Calculated properties

formula; system; theory; remark; r_min(Ru–Al) measured from the solute [Å]; Bader charge of solute Ru [e]; atomic volume of the Ru solute (Voronoi) [Å3]
Ru in place of Sc at the Al3Sc(111)/2L graphene coincidence interface; most stable site, one solute atom per 0.87 nm², matched at 3:16 surface cells, rotated by 30°, graphene strained by 1.8% and 1.8%; r2SCAN+rVV10; an idealized interface, with no sites tried inside the graphene; 2.53; -2.66; 18.8